Computed values

monoclinic HgS (mercury sulfide) in C2/c, temperature: 300
functional: derived from AMSET without the carriers' screening of phonons (r²SCAN's bands fitted to HSE06's, with spin-orbit coupling), and from the phonons' Boltzmann equation (r²SCAN+rVV10)
peak n-type ZT at 900 K with the lattice thermal conductivity scaled from 300 K: 1.34

monoclinic W3Te4Se2 in C2/c, temperature: 300
functional: derived from AMSET without the carriers' screening of phonons (r²SCAN's bands fitted to HSE06's, with spin-orbit coupling), and from the phonons' Boltzmann equation (r²SCAN+rVV10)
peak n-type ZT at 900 K with the lattice thermal conductivity scaled from 300 K: 0.89

sulvanite Cu3NbTe4 in P-43m, temperature: 300
functional: derived from AMSET without the carriers' screening of phonons (r²SCAN's bands fitted to HSE06's, with spin-orbit coupling), and from the phonons' Boltzmann equation (r²SCAN)
peak n-type ZT at 900 K with the lattice thermal conductivity scaled from 300 K: 1.46

rhombohedral BaMg4SnSb2 (barium magnesium tin antimonide) in R-3m, temperature: 900, bands: hse06, carriers: electrons, doping: 19
functional: derived from AMSET without the carriers' screening of phonons (r²SCAN's bands fitted to HSE06's, with spin-orbit coupling), and from the phonons' Boltzmann equation (r²SCAN)
peak n-type ZT at 900 K with the lattice thermal conductivity scaled from 300 K: 0.95

Na6LaSb3 in R-3m
functional: derived from AMSET without the carriers' screening of phonons (r²SCAN's bands fitted to HSE06's, with spin-orbit coupling), and from the phonons' Boltzmann equation (r²SCAN)
peak n-type ZT at 900 K with the lattice thermal conductivity scaled from 300 K: 1.02

monoclinic Ag2PtO3 (silver platinum oxide) in Cm, temperature: 300
functional: derived from AMSET without the carriers' screening of phonons (r²SCAN's bands fitted to HSE06's, with spin-orbit coupling), and from the phonons' Boltzmann equation (r²SCAN)
peak n-type ZT at 900 K with the lattice thermal conductivity scaled from 300 K: 1.16

monoclinic Si2Te3 in C2/m, temperature: 300
functional: derived from AMSET without the carriers' screening of phonons (r²SCAN's bands fitted to HSE06's, with spin-orbit coupling), and from the phonons' Boltzmann equation (r²SCAN+rVV10)
peak n-type ZT at 900 K with the lattice thermal conductivity scaled from 300 K: 2.92

LiTlS in P4/nmm, temperature: 900, bands: hse06, carriers: electrons, doping: 19
functional: derived from AMSET without the carriers' screening of phonons (r²SCAN's bands fitted to HSE06's, with spin-orbit coupling), and from the phonons' Boltzmann equation (r²SCAN+rVV10)
peak n-type ZT at 900 K with the lattice thermal conductivity scaled from 300 K: 1.29